* MgVSiO₄ (Pnma, no. 62): r2SCAN+U enthalpy of formation -2.88 eV/atom
* Li₃Zn₂Sn₄ (P6₃/mmc, no. 194): DFT (r2SCAN) enthalpy of formation -0.16 eV/atom
* SrCaO₂ (P4/mmm, no. 123): DFT (r2SCAN) enthalpy of formation -3.04 eV/atom
* LaYTi₂O₅S₂ (I4mm, no. 107): DFT (r2SCAN) enthalpy of formation -3.19 eV/atom
* TiBeB (P63/mmc): DFT (r2SCAN) enthalpy of formation -0.59 eV/atom
* AcZrNbO₆ (Pna2₁, no. 33): PBE0 enthalpy of formation -3.37 eV/atom
* Pb3Sb4O9 (R3): hybrid DFT (HSE06) enthalpy of formation -1.13 eV/atom
* Ti₄Ge₂N₇ (P3̄m1, no. 164): r2SCAN+rVV10 enthalpy of formation -1.31 eV/atom
* CsRbBi₂ (P2₁2₁2₁, no. 19): DFT (r2SCAN) enthalpy of formation -0.51 eV/atom
* Ni4TaNb3Sb4O24 (P2): r2SCAN+U enthalpy of formation -2.13 eV/atom
* HgAl₂SiP₄ (I4̄2m, no. 121): hybrid DFT (HSE06) enthalpy of formation -0.44 eV/atom
* Zr₃Ta₂CuSn₃ (P6₃/mcm, no. 193): DFT (r2SCAN) enthalpy of formation -0.40 eV/atom
* Y₂AlTeSeBr₃Cl₂ (C2, no. 5): DFT (r2SCAN) enthalpy of formation -1.92 eV/atom
* CuAu₃Ga₂Al₂Te₈ (P4̄, no. 81): r2SCAN+rVV10 enthalpy of formation -0.28 eV/atom
* Y₃AlTe₆ (I4₁/amd, no. 141): DFT (r2SCAN) enthalpy of formation -1.35 eV/atom
* Mg2ZnS3 (Imm2): DFT (r2SCAN) enthalpy of formation -1.42 eV/atom